Compound	Symmetry	System	expt.	Method	Result
NbW3S2Se6	P3m1, trigonal	neutral missing Se atom (site 5 of 6), vs. pure elements, 36 atoms/cell	-	rev-vdW-DF2	formation energy E_f 3.21 eV
zinc-blende aluminum phosphide	F-43m, cubic	S incorporated on the P sublattice, substitution level 1/27	undoped AlP (F-43m): band gap 2.45 eV (300 K)	PBEsol	computed largest Eg near the Fermi energy 1.496 eV; computed highest occupied to lowest unoccupied eigenvalue gap 0.000 eV